DFT (PBE) predicts that HfCrNbN3 (Imm2) (at p = 16 GPa) has a near-Fermi-level density of states (DOS, window half-width ≈ 0.2 eV) of 0.414 states/eV per atom, a degree of spin polarisation around EF of 2.64 % and a highest spin magnetic moment among all atomic sites of 2.166 Bohr magnetons.